DFT results

[r2SCAN] Mn3Fe4 in I4mm (remark: doubtful: it includes the strain energy of another functional's geometry): heat of formation = 0.39 eV atom⁻¹